Calculated properties

With r2SCAN+rVV10, we obtain for the band of the Hf-O stretch of O bonded to C and Hf (mixed with the skeletal bend at O bonded to C and Hf; rock of CH3 bonded to C; the higher in wavenumber of 2 such; one mode per cell) at the reacting site after the step O-H* + Hf(OEt)4 → O-Hf(OEt)3* + EtOH on SiO2(101) (α-cristobalite, 4.9 single silanols/nm²) (in-plane cell area of 1.6 nm²) (remark: not checked against measurements; the product may have lower forms) an integrated IR absorption intensity per cell, polarised along the surface normal of 0.6 km/mol.